Mo4AuGeC2 in P-6m2 by HSE06 => density of states within about 0.2 eV of the Fermi level 0.396 states/eV per atom
C2H6Hg in P21/c, at 2 GPa by rev-vdW-DF2 => mean electron mass 0.83 electron masses
TaRuNi₂O₆ in R3, rhombohedral by PET-OMat-S (machine-learned potential) => bulk modulus 191 GPa
AlMn₃Cr₂ in P4/mmm, tetragonal by PBEsol => energy of formation -0.16 eV per atom
MoFeIr2 in P4/mmm, +1.2% uniaxial strain along [001] by HSE06 => calculated band gap 0.00 eV
ordered CoSi₀.₅Ge₀.₅ in Cm, monoclinic, uniaxially strained by +0.8% along [001] by r²SCAN => longest distance from Si to its first shell of neighbours 2.828 Å, mean transverse strain -0.249 %
HgGaCl4 in P-1, -1.2% uniaxial strain along [100] by HSE06+D3 => calculated band gap 3.94 eV
SiSe2 in P-3m1, on the lattice of SiS2 by r2SCAN+D3(BJ) => calculated smallest direct gap 1.595 eV
InTlB₂O₆ in R3̄, rhombohedral, (112̄0) plane strained biaxially by -2% by r²SCAN => mean electron mass 0.47 electron masses
SnGeS2Se2 in Cm, +1% biaxial strain in the (100) plane by HSE06+D3 => volume 23.6 Å³ per atom
Nb₃ScC₂P₂ in P3m1, trigonal by r2SCAN+rVV10+SOC => density of states within about 0.2 eV of the Fermi level 0.221 states/eV per atom
Kr in P63/mmc, at 2 GPa by MS-B86bl => hole mass (harmonic mean over directions) 1.751 m_e
NiMo₂ in I4/mcm, tetragonal by mBEEF (remark: doubtful: it includes the strain energy of another functional's geometry) => energy of formation 0.10 eV per atom
CrTa₂Si₂C₅ in P3m1, trigonal by PBEsol (remark: doubtful) => volume 11.9 Å³ per atom
Zn₂Ag₂Pb₃P₄ in P3̄m1, trigonal by PET-OMat-S (machine-learned potential) => volume 22.3 Å³ per atom
Co₂VTa₃ in Fmm2, orthorhombic, uniaxially strained by +0.5% along [001] by MACE-MPA-0 (machine-learned potential) => energy relative to the unstrained cell 0.234 meV/atom, uniaxial stress, positive in tension 0.995 GPa